First-principles data

1. gaseous Hf(MeCp)(NMe2), name: (dimethylamido)(methylcyclopentadienyl)hafnium: ωB97M-V//ωB97X-D3(BJ) (remark: a ground state's spin is unsure; spin-contaminated) electronic energy of the triplet relative to the singlet 0.31 eV
2. gaseous SbCl2⁻, singlet, anion of: antimony dichloride: ωB97M-V//ωB97X-D3(BJ) (remark: a ground state's spin is unsure) electronic energy of the triplet relative to the singlet 0.08 eV
3. gaseous La(iPrCp), name: (isopropylcyclopentadienyl)lanthanum: B2GP-PLYP-D3(BJ)//ωB97X-D3(BJ) (remark: a ground state's spin is unsure) electronic energy of the triplet relative to the singlet 0.08 eV
4. gaseous RhF4⁺, singlet, cation of: rhodium tetrafluoride: PBE0-D3(BJ)//ωB97X-D3(BJ) (remark: a ground state's spin is unsure) electronic energy of the triplet relative to the singlet 0.09 eV
5. gaseous HfF⁺, singlet, cation of: hafnium monofluoride: r2SCAN-D4//ωB97X-D3(BJ) electronic energy of the triplet relative to the singlet 0.08 eV
6. gaseous WO2I⁻, singlet, anion of: iododioxotungsten: PBE0-D3(BJ)//ωB97X-D3(BJ) electronic energy of the triplet relative to the singlet 0.13 eV
7. gaseous TaFCl3⁻, singlet, anion of: trichlorofluorotantalum: PBE0-D3(BJ)//ωB97X-D3(BJ) electronic energy of the triplet relative to the singlet 0.14 eV
8. gaseous Sc(OMe), name: methoxoscandium: B2GP-PLYP-D3(BJ)//ωB97X-D3(BJ) (remark: spin-contaminated) electronic energy of the triplet relative to the singlet 0.45 eV
9. gaseous TaO(OH), name: hydroxooxotantalum: ωB97M-V//ωB97X-D3(BJ) (remark: spin-contaminated) electronic energy of the triplet relative to the singlet 0.39 eV
10. gaseous Zr(MeCp)Me(OMe)⁻, singlet, anion of: methoxo(methyl)(methylcyclopentadienyl)zirconium: r2SCAN-D4//ωB97X-D3(BJ) electronic energy of the triplet relative to the singlet 0.00 eV
11. gaseous TaCl3(OEt)⁻, singlet, anion of: trichloro(ethoxo)tantalum: PBE0-D3(BJ)//ωB97X-D3(BJ) electronic energy of the triplet relative to the singlet 0.10 eV
12. gaseous SnOF⁺, singlet, cation of: fluorooxotin: PBE0-D3(BJ)//ωB97X-D3(BJ) (remark: a ground state's spin is unsure) electronic energy of the triplet relative to the singlet 0.13 eV
13. gaseous HfCp⁺, singlet, cation of: (cyclopentadienyl)hafnium: B2GP-PLYP-D3(BJ)//ωB97X-D3(BJ) (remark: a ground state's spin is unsure) electronic energy of the triplet relative to the singlet 0.03 eV
14. gaseous ZrCl2(OH)⁻, singlet, anion of: dichloro(hydroxo)zirconium: B2GP-PLYP-D3(BJ)//ωB97X-D3(BJ) electronic energy of the triplet relative to the singlet 0.33 eV
15. gaseous LaBr, name: lanthanum monobromide: PBE0-D3(BJ)//ωB97X-D3(BJ) (remark: a ground state's spin is unsure) electronic energy of the triplet relative to the singlet -0.01 eV
16. gaseous WCp(CO)2⁺, singlet, cation of: dicarbonyl(cyclopentadienyl)tungsten: PBE0-D3(BJ)//ωB97X-D3(BJ) (remark: a ground state's spin is unsure) electronic energy of the triplet relative to the singlet 0.01 eV, electronic energy of the quintet relative to the singlet 0.40 eV
17. gaseous IrO2F2⁺, singlet, cation of: difluorodioxoiridium: ωB97M-V//ωB97X-D3(BJ) electronic energy of the triplet relative to the singlet 0.45 eV
18. gaseous Ru(C2H4)(CO), name: carbonyl(ethylene)ruthenium: ωB97M-V//ωB97X-D3(BJ) (remark: a ground state's spin is unsure) electronic energy of the triplet relative to the singlet 0.08 eV
19. gaseous IrOF2⁺, singlet, cation of: difluorooxoiridium: PBE0-D3(BJ)//ωB97X-D3(BJ) electronic energy of the triplet relative to the singlet 0.20 eV
20. gaseous OsO3F⁻, singlet, anion of: fluorotrioxoosmium: PBE0-D3(BJ)//ωB97X-D3(BJ) electronic energy of the triplet relative to the singlet 0.24 eV
21. gaseous TaFCl2, name: dichlorofluorotantalum: r2SCAN-D4//ωB97X-D3(BJ) (remark: a ground state's spin is unsure) electronic energy of the triplet relative to the singlet 0.06 eV
22. gaseous Mo(MeCp)(CO)2⁻, singlet, anion of: dicarbonyl(methylcyclopentadienyl)molybdenum: r2SCAN-D4//ωB97X-D3(BJ) electronic energy of the triplet relative to the singlet 0.14 eV
23. gaseous Ta(O)Me2⁻, singlet, anion of: dimethyloxotantalum: B2GP-PLYP-D3(BJ)//ωB97X-D3(BJ) electronic energy of the triplet relative to the singlet 0.56 eV
24. gaseous IrCl2Br2⁺, singlet, cation of: dibromodichloroiridium: r2SCAN-D4//ωB97X-D3(BJ) electronic energy of the triplet relative to the singlet 0.38 eV
25. gaseous Zr(NMe2)(OH), name: (dimethylamido)(hydroxo)zirconium: B2GP-PLYP-D3(BJ)//ωB97X-D3(BJ) (remark: a ground state's spin is unsure) electronic energy of the triplet relative to the singlet 0.02 eV
26. gaseous Rh(C4H6)⁻, singlet, anion of: (butadiene)rhodium: PBE0-D3(BJ)//ωB97X-D3(BJ) (remark: a ground state's spin is unsure) electronic energy of the triplet relative to the singlet -0.11 eV
27. gaseous Zr(OMe)2, name: dimethoxozirconium: PBE0-D3(BJ)//ωB97X-D3(BJ) (remark: a ground state's spin is unsure) electronic energy of the triplet relative to the singlet -0.04 eV
28. gaseous Ir(O2CH)2⁻, singlet, anion of: bis(formato)iridium: B2GP-PLYP-D3(BJ)//ωB97X-D3(BJ) (remark: a ground state's spin is unsure) electronic energy of the triplet relative to the singlet 0.10 eV
29. gaseous MoBr2(CO)3, name: dibromotricarbonylmolybdenum: r2SCAN-D4//ωB97X-D3(BJ) (remark: a ground state's spin is unsure) electronic energy of the triplet relative to the singlet 0.13 eV
30. gaseous SbFBr⁻, singlet, anion of: bromofluoroantimony: B2GP-PLYP-D3(BJ)//ωB97X-D3(BJ) (remark: a ground state's spin is unsure) electronic energy of the triplet relative to the singlet 0.01 eV
31. gaseous WOS, name: oxosulfidotungsten: PBE0-D3(BJ)//ωB97X-D3(BJ) (remark: a ground state's spin is unsure) electronic energy of the triplet relative to the singlet -0.05 eV
32. gaseous PtCl3⁻, singlet, anion of: platinum trichloride: r2SCAN-D4//ωB97X-D3(BJ) electronic energy of the triplet relative to the singlet 0.29 eV